Simulation summary

rev-vdW-DF2 gives GePbCSn [No. 156] a ρ of 7.089 g cm⁻³, a nearest-neighbor distance averaged over all atoms of 2.363 Å, a lattice parameter a of 4.041 Å, a c-axis lattice parameter of 6.800 Å and an average nearest-neighbor distance at the 3-coordinate Pb site of 2.433 Å.

PET-OMAD-S (machine-learned potential) predicts that W3MoO12 [No. 75] (+1% biaxial strain in the (001) plane) has a volume per atom of 14 Å³/atom.

PET-MAD-S 1.6+D3(BJ) (machine-learned potential) predicts that marcasite-type ruthenium diantimonide [No. 58] (+1.2% biaxial strain in the (001) plane) (remark: without LO-TO splitting) has a highest phonon wavenumber at q = 0 (without LO–TO splitting) of 232 1/cm.

MACE-MPA-0 (machine-learned potential) gives rhombohedral double perovskite Ba2BiSbO6 (remark: doubtful: the cell is unstable against strain in DFT) a compression modulus of 121 GPa.